{"formula": "HgGaAlS3Se", "sg": "P1", "xc": "DFT (LDA)", "bulk modulus [GPa]": 46}